{"formula": "B3PAsSb", "sg": "Cm", "case": "(010) surface, 3.4 Å film", "xc": "HSE06", "ionization potential [eV]": 5.9}
{"formula": "ordered In₀.₅Ga₀.₅S", "sg": "Cm, #8", "case": "isolated sheet, 1-layer slab", "xc": "HSE06+D3", "remark": "doubtful", "ionization potential [eV]": 6.0}
{"formula": "ordered PtS₀.₅Se₁.₅", "sg": "Pm, #6", "case": "isolated sheet, 1-layer slab", "xc": "r2SCAN+D3(BJ)", "remark": "doubtful", "ionization potential [eV]": 6.2}
{"formula": "CsPdCl₃", "sg": "Ibam, #72", "case": "(110)-oriented surface, thickness t = 8.3 Å", "xc": "HSE12+SOC", "ionization potential [eV]": 7.1}